First-principles data

* Mn$_{2}$NbSn (110) (Fm$\bar{3}$m): DFT (r2SCAN) surface energy 1.36 J m⁻²
* Heusler Pd$_{2}$TiSn (211) (Fm$\bar{3}$m): DFT (r2SCAN) surface energy 1.45 J m⁻²
* Nb$_{2}$V$_{9}$SiB$_{6}$ (100) (P4/mcc): DFT (r2SCAN) surface energy 3.39 J m⁻²
* Mn$_{2}$FeS$_{3}$ (110) (I$\bar{4}$m2): DFT (r2SCAN) surface energy 0.75 J m⁻²